First-principles data

fluorinated hexagonal (wurtzite) ZnO(10-10) with a surface F density of 11.9 nm⁻², surface Zn atom (bonded to 3 O and 2 F; 1.4 Å below the adsorbate-free surface's top heavy atom) beside intact adsorbed EtSH, 0.75 nm⁻² coverage by PBEsol ΔSCF on r²SCAN+rVV10 geometries (remark: its lab check passed, but had no case like this; the surface is metastable, as it has a lower form; its calibration, in a metal, may not carry over; a bond of the surface opens) → core-level Zn 2p3/2 binding energy (from the vacuum level of the adsorbate-free surface, calibrated to one measured line) 1027.78 eV